First-principles data

compound & symmetry & case & theory & D(E) averaged from about 0.4 eV below to about 0.4 eV above E$_F$ [states/eV per atom] \\
\hline
V$_{11}$Ir & C2/m & v$_{V}^{0}$ (site 4 of 5), simulation box of 24 atoms & HISS+SOC & 0.785 \\